{"formula": "fluorinated monoclinic HfO2(001), with 7.6 bridging F per nm²", "case": "recoil ejection of F from the surface, 1.06 nm² slab at 0 K, outermost F launched along the outward normal, 2 bonds to substrate Hf", "xc": "r2SCAN molecular dynamics", "remark": "not checked against measurements; the fragment may still share charge with the slab where its flight was stopped", "estimated outward translational energy of the desorbed F atom after a recoil of 8.735 eV [eV]": 0.50}
{"formula": "amorphous Al2O3 with 7.2 OH per nm²", "case": "(dimethylamino)dimethyl(octyl)silane adsorbed, 2.22 nm² cell", "xc": "rev-vdW-DF2//r2SCAN+rVV10", "remark": "not checked against measurements; crowded by its periodic images; one patch of a glass that a learned potential made; the slab has a lower form", "molecular adsorption energy (negative if bound) [eV]": -1.51}
{"formula": "WF2 + H → WF + HF reaction with all species adsorbed on W(110)", "xc": "harmonic transition-state theory on rev-vdW-DF2", "remark": "this method missed its lab check on barriers; only an estimate, as no saddle converged", "common logarithm of the rate constant of the forward reaction in s⁻¹ per site, at 200 °C and unit coverages": -6.7, "common logarithm of the rate constant of the forward reaction in s⁻¹ per site, at 300 °C and unit coverages": -3.1, "common logarithm of the rate constant of the forward reaction in s⁻¹ per site, at 400 °C and unit coverages": -0.5, "log10 of the reverse rate constant in s⁻¹ at 300 °C, per site at unit coverages": 11.4}
{"formula": "m-zirconia", "case": "(H_{i}–C_{O}) defect complex, charge +1, at a 3-fold site of O, C1 symmetry, local vibrational mode: the 3rd highest of 3, mainly a stretch of O-C", "xc": "r²SCAN", "remark": "its lab check passed, but had no case like this", "vibrational frequency in the harmonic approximation [cm^-1]": 866, "harmonic LVM frequency (defect carbon as ¹³C instead of ¹²C) [cm^-1]": 845, "harmonic vibrational frequency with ¹⁸O substituted for ¹⁶O at an O site 1.50 Å from the defect C atom [cm^-1]": 851}